DFT results

With r²SCAN molecular dynamics, we obtain for the recoil ejection of HfCl2 from the surface of rearranged form of bare monoclinic HfO2(001), then modified (added HCl: 5.7 per nm²) (HfCl2 incl. shared ligands, outward surface-normal kick, 5 Hf-O, 1 Cl-Hf surface bonds, Hf 2.20 Å below the top atom, 1.06 nm² cell, 0 K) (remark: not checked against measurements; may be off, as the trajectory didn't conserve energy well; it passes close to another atom; the threshold for a recoil of one of its atoms alone could be quite different) a threshold recoil energy (at which the Hf leaves as HfCl2(OH)2) of 10.5 eV.

Calculations on the recoil ejection of H from the surface of OH-terminated a-SiO2, reconstructed, then dosed with HCl at 0.7 nm⁻² (kick along the outward normal to the H atom and not to its ligands, which has 1 H-Cl bond to the surface or its ligands and lies 0.71 Å below the highest atom, 1.45 nm² cell at 0 K) with r²SCAN molecular dynamics (remark: not checked against measurements; a learned potential made the glass) yield a threshold recoil energy of 5.93 eV and a ratio of the threshold recoil energy to the frozen-atom removal energy of 1.26.

Calculations on the recoil ejection of Cl from the surface of initially bare Mo(100), then modified (added Cl: 2.5 per nm²) (kick along the outward normal to the Cl atom, which has 2 Cl-Mo bonds to the surface and is outermost, 0.79 nm² cell at 0 K) with r²SCAN molecular dynamics (remark: this method missed its lab check on differences between elements' cohesive energies; the fragment may still share charge with the slab where its flight was stopped) yield a threshold recoil energy of 4.82 eV and a ratio of the threshold recoil energy to the frozen-atom removal energy of 1.03.

With r²SCAN molecular dynamics, we obtain for the recoil ejection of Ge from the surface of clean rutile GeO2(110) surface (Ge knocked outward at 0° to the surface normal, starting 1.48 Å below the highest atom, 5 Ge-O bonds to the substrate, 1.07 nm² supercell at 0 K) (remark: not checked against measurements) a threshold recoil energy of 15.4 eV and a ratio of the threshold recoil energy to the frozen-atom removal energy of 1.02.

Calculations on the recoil ejection of O from the surface of initially adsorbate-free Al(110) slab with O added at an areal density of 1.1 nm⁻² (outermost surface O, 3-fold coordinated to Al, kicked straight out along the normal, lateral cell area 0.90 nm², 0 K) with r²SCAN molecular dynamics (remark: this method missed its lab check on differences between elements' cohesive energies) yield a threshold recoil energy of 8.84 eV and a ratio of the threshold recoil energy to the frozen-atom removal energy of 1.25.

With r²SCAN molecular dynamics, we obtain for the recoil ejection of Ge from the surface of Cl/Ge(100)-(2×1) (two Cl per dimer, one on each atom) (outward normal kick, Ge site with 4 Ge-Ge bonds to the surface, 3.28 Å down from the uppermost atom, 1.28 nm² surface cell at 0 K) (remark: this method missed its lab check on differences between elements' cohesive energies; it probably has to squeeze past another atom) a threshold recoil energy of 10.1 eV and a ratio of the threshold recoil energy to the frozen-atom removal energy of 1.40.

Calculations on the recoil ejection of Si from the surface of bare (0001) surface of β-Si3N4 in a reconstructed form (Si recoil at polar 50° from the outward normal, random open azimuth, Si 0.66 Å below the topmost atom with 3 bonds to surface N atoms, 1.50 nm² slab cell, 0 K) with r²SCAN molecular dynamics (remark: not checked against measurements; it probably has to squeeze past another atom; a weaker kick sends it skimming sideways, and might free it in the end) yield a threshold recoil energy (at which the Si leaves as SiN) of 22.0 eV.

With r²SCAN molecular dynamics, we obtain for the recoil ejection of Mo from the surface of monolayer of MoS2, with one top S in 16 missing (Mo knocked outward at 0° to the surface normal, starting 1.55 Å below the highest atom, 6 Mo-S bonds to the substrate, 1.40 nm² supercell at 0 K) (remark: not checked against measurements; it probably has to squeeze past another atom) a threshold recoil energy of 22.3 eV and a ratio of the threshold recoil energy to the frozen-atom removal energy of 1.64.

Calculations on the recoil ejection of Rh from the surface of bare Rh(111) (kick along the outward normal to the Rh atom, which has 9 Rh-Rh bonds to the surface and is outermost, 0.75 nm² cell at 0 K) with r²SCAN molecular dynamics (remark: this method missed its lab check on differences between elements' cohesive energies) yield a threshold recoil energy of 7.18 eV and a ratio of the threshold recoil energy to the frozen-atom removal energy of 1.04.

Calculations on the recoil ejection of F from the surface of initially bare cubic TaN(100), then modified (N replaced by 3 F: 5.2 per nm²) (outermost surface F, 2-fold coordinated to Ta, kicked straight out along the normal, lateral cell area 0.77 nm², 0 K) with r²SCAN molecular dynamics (remark: not checked against measurements; the fragment may still share charge with the slab where its flight was stopped) yield a threshold recoil energy of 6.14 eV and a ratio of the threshold recoil energy to the frozen-atom removal energy of 1.01.

Calculations on the recoil ejection of F from the surface of initially bare diamond(100), with symmetric dimers (2×1), then modified (added F: 2.0 per nm²) (fluorine at the very top of the slab, attached through 1 F–C bond, recoiling perpendicularly outward, 0 K, 1.01 nm² cell) with r²SCAN molecular dynamics (remark: this method missed its lab check on differences between elements' cohesive energies) yield a threshold recoil energy of 5.54 eV and a ratio of the threshold recoil energy to the frozen-atom removal energy of 1.10.

Calculations on the recoil ejection of SiBr3 from the surface of initially clean asymmetric-dimer Si(100)-p(2×2) with Br added to a coverage of 8.5 × 10¹⁴ atoms/cm² (recoil group: whole SiBr3, direction: outward normal, surface attachment: 1 Si-Si bond, depth of group's Si below highest atom: 1.48 Å, cell: 1.18 nm², temperature: 0 K) with r²SCAN molecular dynamics (remark: this method missed its lab check on differences between elements' cohesive energies; may be off, as the trajectory didn't conserve energy well; the threshold for a recoil of one of its atoms alone could be quite different) yield a threshold recoil energy of 2.58 eV and a ratio of the threshold recoil energy to the frozen-atom removal energy of 1.10.